At the GGA-PBE level, LaY [P3m1] (remark: doubtful) shows an average Fermi velocity of 2.221 10⁵ m/s.
At the PBE+D3 level, CuAlAsCl [R3m] shows an average Fermi velocity of 9.431 10⁵ m/s.